First-principles data

According to r2SCAN, tetragonal Ti5MoZn4 (P4/mmm, #123) has an elastic constant (C11) of 170 GPa, an elastic constant (C12) of 114 GPa, an elastic constant (C13) of 99.0 GPa, an elastic constant (C33) of 161 GPa, an elastic constant (C44) of 62.2 GPa and an elastic constant (C66) of 94.4 GPa.
At the r2SCAN level, hexagonal MnNiGe shows a quadrupole coupling size (Ni) of 8.94 MHz, a highest NQR line (Ni) of 4.71 MHz, a field gradient Vzz (Ge) of 12.7 ×10²¹ V/m², a field gradient's asymmetry (Ge) of 0.09, a quadrupole coupling size (Ge) of 60.2 MHz and a highest NQR line (Ge) of 10.0 MHz.
At the r²SCAN+rVV10 shifted to the HSE06 gap level, rhombohedral Cs3Dy3PaS8 (R-3m, #166) shows a refractive index at 589 nm (across c) of 2.27 and a refractive index at 589 nm (along c) of 2.07.
At the r2SCAN level, tetragonal BaIrIn5 (P4/mmm, #123) shows a width of hyperbolic range of 0.00 eV and a mean interband ε2 from 800 to 2500 nm of 35.
According to r2SCAN, monoclinic Ba7RhAu4 (Cm, #8) has a field gradient Vzz (Rh) of -2.74 ×10²¹ V/m² and a field gradient's asymmetry (Rh) of 0.95.
At the r2SCAN level, tetragonal CrPd5Bi (P4/mmm, #123) shows a resistivity times mean free path along worst axis of 17.4 ×10⁻¹⁶ Ω m².
According to r2SCAN, orthorhombic neodymium oxyfluoride (Pnma, #62) has an electrons per atom (filled shells, Nd 5d) of 1.2, a band centre from the valence band top (filled shells, Nd 5d) of -2.28 eV, an electrons per atom (filled shells, O 2p) of 4.8, a band centre from the valence band top (filled shells, O 2p) of -1.07 eV, an electrons per atom (filled shells, F 2p) of 5.6 and a band centre from the valence band top (filled shells, F 2p) of -3.76 eV.
According to r2SCAN, monoclinic Ba2Pt2In (C2/c, #15) has a states at the Fermi level per eV per atom of its element (Ba 5d) of 0.28, a states at the Fermi level per eV per atom of its element (Pt 5d) of 0.14, a states at the Fermi level per eV per atom of its element (In 5s) of 0.023 and a states at the Fermi level per eV per atom of its element (In 5p) of 0.46.
At the r2SCAN level, orthorhombic La2AgSi3 (Fmmm, #69) (remark: metallic, and in good metals electrons carry most of the heat) shows a bulk over shear modulus of 1.50, a longitudinal sound speed of 5.40 km/s, a transverse sound speed of 3.20 km/s, a mean sound speed of 3.55 km/s, a Debye temperature of 373 K and a minimum lattice thermal conductivity of 0.82 W/(m K).
At the r2SCAN level, monoclinic PdRh2Te4 (C2/m, #12) (remark: metallic, and in good metals electrons carry most of the heat) shows a bulk over shear modulus of 2.60, a longitudinal sound speed of 3.77 km/s, a transverse sound speed of 1.90 km/s, a mean sound speed of 2.13 km/s, a Debye temperature of 223 K and a minimum lattice thermal conductivity of 0.52 W/(m K).
According to r²SCAN+U shifted to the HSE06 gap, ZnNiPtO4 (Imma) has a refractive index at 589 nm (along a) of 2.29, a refractive index at 589 nm (along b) of 2.43 and a refractive index at 589 nm (along c) of 2.39.
According to r2SCAN, cubic HfCo4Sn (F-43m, #216) has a magnetisation of 0.85 T and a spin polarisation at Fermi level of -97 %.
At the r²SCAN+rVV10 level, monoclinic C4H12N6O4S2 (C2/c, #15) shows a formation energy of -0.43 eV/atom.
At the r²SCAN+rVV10 level, rhombohedral K3Sc3PaS8 (R-3m, #166) shows an electron density of states mass of 0.60 m_e, an effective density of conduction states at 300 K of 1.2e+19 per cm³, a distance to the next conduction band of its spin of 0.06 eV, a distance to the conduction bottom of the other spin of 0.08 eV, a hole mass of 21 m_e and a hole density of states mass of 7.5 m_e.
According to r2SCAN, orthorhombic Y2PdZn3 (Pmm2, #25) has a states at the Fermi level per eV per atom of its element (Y 4d) of 0.98, a states at the Fermi level per eV per atom of its element (Pd 4d) of 0.13 and a states at the Fermi level per eV per atom of its element (Zn 3d) of 0.010.
According to r²SCAN+rVV10, RbBeTiTe3 (P21/m) has a states at Fermi level with spin-orbit coupling of 0.10 per eV per atom.
At the r2SCAN level, tetragonal Sr2Au3Al4Ge (P-4m2, #115) shows a plasma frequency of 4.77 eV, a rms Fermi velocity of 6.66 ×10⁵ m/s, a resistivity times mean free path of 15.0 ×10⁻¹⁶ Ω m², a lowest plasma frequency of 2.91 eV, a highest plasma frequency of 5.46 eV and a resistivity times mean free path along best axis of 11.6 ×10⁻¹⁶ Ω m².
According to HSE06, monoclinic CrMn3As4 (P2/m, #10) has a calculated band gap of 0.00 eV.
According to r2SCAN, tetragonal NbV2Ir (P42/mmc, #131) has a states at Fermi level with spin-orbit coupling of 0.57 per eV per atom and a cohesive energy with spin-orbit coupling of 5.96 eV/atom.
According to r2SCAN, orthorhombic Mg3PdPt2 (Cmmm, #65) has a states at the Fermi level of 0.20 per eV per atom.
At the r2SCAN level, cubic NbFeCoIn (F-43m, #216) shows an electrons per atom (filled shells, In 5s) of 1.1, a band centre from the Fermi level (filled shells, In 5s) of -7.19 eV, an electrons per atom (filled shells, In 5p) of 2.6 and a band centre from the Fermi level (filled shells, In 5p) of -3.50 eV.
According to r²SCAN+rVV10, C4H6B12Cs2I12N2 (C2/m) has an electron mass (at 14° from the normal to the ab plane) of 0.48 m_e, an electron mass (along b) of 0.56 m_e and an electron mass (at 14° from a) of 0.96 m_e.
At the r2SCAN level, GdRuGe (Pnma) shows a magnetisation of 1.50 T and a spin polarisation at Fermi level of -35 %.
At the r2SCAN level, Sc2ZrZn5 (Amm2) shows an interband ε2 (0.5 eV) of 50, an interband ε2 (0.75 eV) of 41, an interband ε2 (1 eV) of 39, an interband ε2 (1.25 eV) of 31, an interband ε2 (1.5 eV) of 25 and an interband ε2 (2 eV) of 17.